First-principles data

According to PBEsol, Nb6Pt7 in R-3m has a density of states within about 0.4 eV of the Fermi level of 0.854 states/eV per atom, a shear modulus (Hill average) of 90.55 GPa, a Young's modulus (Hill average) of 242.8 GPa, an elastic constant C11 of 458.3 GPa, an elastic constant C12 of 175.5 GPa and an elastic constant C13 of 142.6 GPa.
At the HSEsol level, FeRh4 in R-3m, #166 shows a magnetic moment of 0.9 μB/atom.